Calculated properties

ordered Rb0.5K0.5I (space group R-3m, no. 166) by r2SCAN+rVV10 → magnitude of C_Q(K) 0.282 MHz, highest-frequency K NQR line 0.141 MHz, iodine electric field gradient (V_zz) -0.027 ×10²¹ V/m², electric field gradient asymmetry η at the iodine nucleus 0.00, magnitude of C_Q(I) 0.442 MHz, highest-frequency I NQR line 0.133 MHz